Computed values

1. h-boron nitride, under uniaxial strain of +2% in the [1-100] direction, other dimensions fixed: vdW-DF-cx electron effective mass 0.46 m_e